Crystal	Symmetry	System	Method	Remark	Result
α-quartz GeO2	P3121	Mg on Ge's site, in its lowest form at each charge	DD-r²SCAN	a doubtful state; not checked against measurements	P_min (q = 0), lowest principal value of the elastic dipole tensor Pij (P > 0 for expansion) -11.2 eV; median of the three elastic dipole tensor eigenvalues for the defect with charge 0 (positive when the crystal tends to expand) -3.0 eV; P1 in the 0 charge state (elastic dipole principal values ordered P1 ≥ P2 ≥ P3, positive for dilatation of the crystal) 12.0 eV
boron nitride	F-43m, no. 216	substitutional S impurity at the N site adjacent to a H interstitial, charge +1, spin 1/2, about Cs symmetry, nucleus: N with 1 H at 1.03 Å and 3 B at 1.53 to 1.54 Å, 2.37 Å from the atom with the most spin	r²SCAN on HSE06 geometries	this charge is never the stable one	quadrupolar coupling constant CQ for nitrogen-14 0.35 MHz; atomic spin population (Voronoi partitioning) 0.158 electrons
gaseous Bi(NH2)3	-	name: triamidobismuth	G0W0@ωB97X-D3(BJ)//ωB97X-D3(BJ)	not checked against measurements	binding energy of occupied level 8, counted from the highest, with levels of like energy grouped 26.3 eV
O vacancy with added 2 F near the interface of SiO2 on the polar faces of 4H-SiC	-	3.1 Å into the amorphous SiO2 from interface 1, the Si face, (0001), of 4H-SiC against SiO2	HSE06 hybrid DFT	one site in one model; its depth differs with its charge; not checked against measurements	binding energy against dissociation into 2 free F atoms (positive = bound), with charge 0 conserved 11.18 eV; binding energy (positive if bound) relative to 2 free F atoms (Fermi level at the VBM of 4H-SiC) 9.92 eV; binding energy (positive if bound) relative to 2 free F atoms (Fermi level at mid-gap of 4H-SiC) 11.18 eV; binding energy (positive if bound) relative to 2 free F atoms (Fermi level at the CBM of 4H-SiC) 11.18 eV
amorphous mixed oxide of indium, gallium and zinc in the atomic proportions 3:2:1	-	O atom (bonded to 3 In and 1 Zn at 2.11 to 2.25 Å), defect-free, quenched sample 7	r²SCAN with semicore states	such values missed their lab check; a learned potential made the glass	¹⁷O quadrupolar coupling constant C_Q 2.89 MHz
reaction Al(C2H5)3* → Al(C2H5)2* + C2H5* on the Al/Co termination of CoAl(110) precovered by C2H5 at 4.4 per nm²	-	0.91 nm² cell	harmonic transition-state theory on r²SCAN+rVV10//rev-vdW-DF2	the same calculation in rev-vdW-DF2 missed its lab check on clean surfaces' barriers; an adsorbed state may be short-lived; it may split as it lands; the layer rearranges into a higher form than its reference, and a lower one may exist; getting through the layer probably has a higher barrier; the slab's lower magnetic state isn't used; may be too fast, as any rise to the separated fragments isn't counted	log10(k1/s⁻¹), forward step, T = 200 °C 5.0; log10(k1/s⁻¹), forward step, T = 300 °C 5.8; log10(k1/s⁻¹), forward step, T = 400 °C 6.5
surface step Si3H8* + I* → SiH3SiH2SiH2* + HI* on the Si/Ti-terminated (0001) face of Ti5Si3	-	-	optB88-vdW//rev-vdW-DF2	not checked against measurements; the program warned about an electronic state; an adsorbate has partly split	energy change of the surface reaction, each species adsorbed on its own 1.74 eV
Ti2AlN	P63/mmc, no. 194	migration of the Sn interstitial	RPBE on r²SCAN geometries	not checked against measurements	in-plane migration barrier, (001) plane 1.19 eV; upper-bound activation energy for migration in three dimensions 11.97 eV; highest saddle-point energy along the Sn diffusion path relative to bulk Sn 3.45 eV
gaseous AgCl	-	name: silver monochloride	binary-encounter-Bethe (BEB) theory on G0W0 levels//ωB97X-D3(BJ)	not checked against measurements	ionization rate constant Kiz for Maxwellian electrons at Te = 2 eV 3.6e-16 m³/s; ionization rate constant Kiz for Maxwellian electrons at Te = 3 eV 2.7e-15 m³/s; ionization rate constant Kiz for Maxwellian electrons at Te = 5 eV 1.6e-14 m³/s; ionization rate constant Kiz for Maxwellian electrons at Te = 10 eV 7.5e-14 m³/s
Ni2Al3	P-3m1, no. 164	substitutional Fe impurity at the Al site, the lowest of the inequivalent sites	optB86b-vdW on r²SCAN geometries	not checked against measurements	dissolution energy of Fe with elemental bulk Fe and Al as reference states 1.82 eV
AlN(10-10) slab with each top Al terminated by a single NH2 and each top N by a single H	-	C atom (bonded to 3 H and In; one of 3 alike) of intact adsorbed InMe3, coverage 1.08 per nm²	r²SCAN ΔSCF on r²SCAN+rVV10 geometries	not checked against measurements	ΔBE(C 1s) vs. C bonded to 3 H and In in InMe3(g) -1.86 eV; ground-state (initial-state) contribution to the C 1s binding-energy shift relative to C bonded to 3 H and In in gaseous InMe3 -0.75 eV; final-state contribution to the C 1s core-level shift vs. C bonded to 3 H and In in gas-phase InMe3 -1.11 eV
entrance-channel complex of the gas-phase IrF6 + H2O2 → Ir(OOH)F5 + HF protolysis	-	quartet	ωB97X-D3(BJ)	-	hydrogen–fluorine distance for the bond that the reaction forms 1.29 Å; MBO of the H–F bond that forms in the reaction 0.31
gaseous PtHMe(cod)⁺	-	doublet, cation of: (1,5-cyclooctadiene)hydrido(methyl)platinum	ωB97X-D3(BJ)	-	Hirshfeld-partitioned spin population of the methyl fragment 0.38; Hirshfeld spin population on the 1,5-cyclooctadiene ligand 0.19
gallium zinc oxide (amorphous, 1 Ga per 2 Zn)	-	O atom (bonded to 4 Zn; 3.44 Å from the defect) at an O vacancy holding one H (charge +1; as H on metal; the missing O was bonded to 4 Zn; nearest metals Zn at 1.7 Å, Zn at 2.0 Å, Zn at 2.2 Å, Zn at 2.7 Å and Zn at 3.2 Å)	LAK on r²SCAN geometries	such values missed their lab check; a learned potential made the glass	¹⁷O quadrupolar coupling constant C_Q 1.69 MHz
reactant complex of the gas-phase protolysis Sc(Me-amd)3 + N2H4 → Sc(Me-amd)2(NH2NH) + HMe-amd	-	singlet; HMe-amd: N,N'-dimethylacetamidine, Me-amd: N,N'-dimethylacetamidinate	ωB97X-D3(BJ)	-	Sc-N internuclear distance for the bond broken in going from reactants to products 2.23 Å; Mayer bond order of the reaction's scissile Sc–N bond 0.89; H-N internuclear distance for the bond broken in going from reactants to products 1.02 Å; Mayer bond order of the reaction's scissile H–N bond 0.98; scandium–nitrogen distance for the bond that the reaction forms 2.35 Å; MBO of the Sc–N bond that forms in the reaction 0.48
aluminium antimonide	F-43m, no. 216	germanium on the aluminum sublattice at the Sb-core 90° Shockley partial dislocation, Burgers vector 1/6⟨112⟩, line along ⟨110⟩, glide plane (111), core structure: glide set, with the double-period reconstruction, one defect per 17.5 Å of line	r2SCAN meta-GGA	this method missed its lab check in Si; includes the potential of a charged line, which depends on the cell	defect–dislocation binding energy at midgap EF, q = -2 at the core and q = +1 in the bulk, positive for attraction 0.95 eV; binding energy to the dislocation in charge state +1 (positive = attractive) -0.03 eV; binding energy to the dislocation in charge state -1 (positive = attractive) 1.52 eV
rocksalt-structured GaN with 25% of its cation sites taken by Zn and 25% by Sn	-	stress-free, one quasi-random Ga24Zn12Sn12N48 cell	r²SCAN+rVV10	-	ECN(Ga) 5.4; mean Ga bond length 2.101 Å; ECN(Sn) 6.0; mean Sn bond length 2.178 Å; ECN(Zn) 5.7; mean Zn bond length 2.222 Å
SiO2 (amorphous, densified)	-	reaction Si-O + HCl → Si-Cl + H-O of one molecule with one Si-O bond, at one 1.62 Å bond picked as typical, with the attacked Si bonded to 4 O, and the leaving O to 2 Si at an angle of 139° to the bond, before the molecule comes	r²SCAN+rVV10	the glass is a bond-switching model	Bader charge on Si at the site of attack 3.27 e; net Bader charge on the departing O -1.64 e
outward diffusion of O at the W(100) surface	-	1.2 O atoms/nm², from its most stable site 2.15 to 4.3 Å deep to that up to 2.15 Å deep	BEEF-vdW on rescaled rev-vdW-DF2 geometries	the same calculation in rev-vdW-DF2 missed its lab check	overall energy barrier without zero-point correction 0.10 eV
indium gallium oxide (amorphous, 2 In per 1 Ga)	-	O atom (bonded to 1 In and 2 Ga at 1.85 to 2.30 Å), defect-free, quenched sample 5	r²SCAN with semicore states	such values missed their lab check; a learned potential made the glass	¹⁷O quadrupolar coupling constant C_Q 5.03 MHz
F-43m InP containing 6.1×10²⁰ cm⁻³ of Hf_In defects (3.12% of In sites)	-	periodic array of neutral dopants, at the undoped r2SCAN+rVV10 lattice, no spin-orbit coupling	LAK on r²SCAN geometries	not checked against measurements; dopant states pin the Fermi level, so the carrier count is an estimate	penetration of the Fermi level into the rigid conduction band of the undoped host filled with as many electrons 0.202 eV; DOS(EF) of the pristine host under equivalent rigid-band electron doping 1.7e+20 per eV per cm³
monoclinic ZrO2	P21/c	Ge on Zr's site next to Sr on Zr's site, charge -2, atom: Ge with 6 O at 1.81 to 2.07 Å, part of the defect	r2SCAN meta-GGA	-	ground-state q_Bader(Ge) 2.49 e
bare (100) surface of MgO	-	ordered monolayer of the thiol C4H10S (R-SH → RS* + H*, R = butyl, H* on a surface anion), 3.25 molecules per nm², 2 per cell	r²SCAN+rVV10 on rev-vdW-DF2 geometries	this kind of calculation missed its lab check; such changes were mostly too negative; protons moved, so the layer isn't quite the equation's product	coating-induced vacuum level shift without band bending 0.59 eV
product complex of the gas-phase silylation Ni(dmap)2 + Si2H6 → Ni(SiH3)(dmap) + SiH3OCH(CH2N(CH3)2)(CH3)	-	singlet; dmap: 1-dimethylamino-2-propoxide	PBE0-D3(BJ)//ωB97X-D3(BJ) (ωB97X-V for some structures)	not checked against measurements; spin-contaminated	H − H(separated reactants) at 298 K -45.4 kJ mol⁻¹